Calculated properties

## Fr2MnI6 in Fm-3m
r2SCAN+U+rVV10 results
lightness (L*): 39
CIELAB red-green coordinate a*: -11
CIELAB b*: 2
C*: 12

## hexagonal CaGe2Ni4Yb in P-6m2, no. 187
r2SCAN results
lightness (L*): 74
CIELAB red-green coordinate a*: 5
CIELAB b*: 3
C*: 6

## Ca2Pd5In in I4/mmm
r2SCAN results
lightness (L*): 79
CIELAB red-green coordinate a*: 1
CIELAB b*: 3
C*: 4

## hexagonal Cu2IrMg3Y3 in P-62m, no. 189
r2SCAN results
lightness (L*): 81
CIELAB red-green coordinate a*: 0.00
CIELAB b*: 15
C*: 15